According to Boltzmann transport at a constant relaxation time (r2SCAN's bands fitted to HSE06's, with spin-orbit coupling), ZrCl2 (zirconium chloride) [C2/m] (temperature: 600, bands: hse06, doping: 20) has a Seebeck coefficient at 600 K and a hole concentration of 10²⁰ cm⁻³ in the constant relaxation time approximation of 300 uV/K, a hole conductivity effective mass m*c (p = 10²⁰ cm⁻³, T = 600 K) of 1.51 m_0, a complexity factor (p-type, 10²⁰ carriers/cm³, 600 K) of 1.9, a power factor S²σ at optimal hole doping at 600 K for a relaxation time of 10 fs of 28.9 μW/(cm K²), a maximum p-type power factor along the best axis at 600 K (τ = 10 fs) of 60.5 μW/(cm K²) and a p-type power factor anisotropy at 600 K (best-axis peak over worst-axis value at the same doping) of 10.8.
At the Boltzmann transport at a constant relaxation time (r2SCAN's bands fitted to HSE06's, with spin-orbit coupling) level, Li4SrSb2 [R-3m] (temperature: 600, bands: hse06, doping: 20) shows a Seebeck coefficient at 600 K and a hole concentration of 10²⁰ cm⁻³ in the constant relaxation time approximation of 140 uV/K, a hole conductivity effective mass m*c (p = 10²⁰ cm⁻³, T = 600 K) of 0.50 m_0, a complexity factor (p-type, 10²⁰ carriers/cm³, 600 K) of 1.3, a power factor S²σ at optimal hole doping at 600 K for a relaxation time of 10 fs of 12.0 μW/(cm K²), a maximum p-type power factor along the best axis at 600 K (τ = 10 fs) of 14.2 μW/(cm K²) and a p-type power factor anisotropy at 600 K (best-axis peak over worst-axis value at the same doping) of 1.8.